We ran r²SCAN+rVV10 on ThGeS₃ in No. 62 and found that its formation energy is -1.34 eV per atom. When Li₂PdCr₂O₈ in No. 2 is calculated with DFT-r2SCAN, the formation energy is -1.76 eV per atom. When Ba2Ca2As2O in I4/mmm is calculated with DFT-r2SCAN, the formation energy is -1.97 eV per atom. When Na₂CuCdF₇ in No. 74 is calculated with DFT-r2SCAN, the formation energy is -2.40 eV per atom. We ran DFT-r2SCAN on YPt₂In in No. 225 and found that its formation energy is -0.99 eV per atom. We ran DFT-r2SCAN on Cs₂CaLaBr₆ in No. 160 and found that its formation energy is -2.13 eV per atom. When Mg₃Ni₄O₈ in No. 166 is calculated with PBE+U, the formation energy is -1.81 eV per atom. We ran r²SCAN+U on Ca₂Ni₅O₁₂ in No. 2 and found that its formation energy is -1.32 eV per atom. When ScCrB₃ in No. 63 (no spin) is calculated with DFT-r2SCAN, the formation energy is -0.59 eV per atom. We ran DFT-r2SCAN on Cu2ZnAl2 in P-3m1 and found that its formation energy is -0.20 eV per atom. When Na₇Li in No. 225 is calculated with DFT-r2SCAN, the formation energy is 0.02 eV per atom. When KFeCoP2 in I-4m2 is calculated with DFT-r2SCAN, the formation energy is -0.53 eV per atom. We ran r²SCAN+rVV10 on MnNi₆GeTe in No. 38 and found that its formation energy is -0.23 eV per atom. When NaPt₃B₂ in No. 191 is calculated with DFT-r2SCAN, the formation energy is -0.34 eV per atom. We ran DFT-PBE on Li₂SnO₃ in No. 12 and found that its formation energy is -1.86 eV per atom. When NaNb₂O₄ in No. 25 (no spin) is calculated with DFT-r2SCAN, the formation energy is -2.56 eV per atom. When KAlICl₃ in No. 33 is calculated with DFT-r2SCAN, the formation energy is -1.80 eV per atom. We ran DFT-r2SCAN on HfCu₂P₂ in No. 164 and found that its formation energy is -0.71 eV per atom. When KAu₂In in No. 63 is calculated with DFT-r2SCAN, the formation energy is -0.30 eV per atom. When Ba₂MnTcO₆ in No. 187 is calculated with r²SCAN+U, the formation energy is -2.47 eV per atom. When Na₂CoP₂O₇ in No. 2 is calculated with DFT-r2SCAN, the formation energy is -2.22 eV per atom. We ran r²SCAN+rVV10 on CsTaS₃ in No. 194 and found that its formation energy is -1.34 eV per atom. We ran r²SCAN+rVV10 on BaNiGe in No. 62 and found that its formation energy is -0.55 eV per atom. When Rb₂MnSe₂ in No. 72 is calculated with DFT-PBE, the formation energy is -0.96 eV per atom.